Calculated properties

r²SCAN gives Hf12ZrAl3 (P4/mmm, no. 123) a DOS within ~0.4 eV of EF of 0.938 states/eV per atom.